Computed values

Compound & Symmetry & Case & Method & Remark & ⁶⁹Ga isotropic hyperfine coupling [MHz] & ⁶⁹Ga anisotropic hyperfine parameter b (A∥ = a + 2b) [MHz] \\
\hline
wurtzite gallium nitride & P63mc & Be–B defect pair (Be_Ga–B_Ga), charge 0, spin 1/2, about Cs symmetry, nucleus: Ga with 4 N at 1.94 to 2.00 Å, 2.81 Å from the atom with the most spin & DD-PBE0 on HSE06 geometries & the isotropic part lacks core polarization & -3.06 & 0.38 \\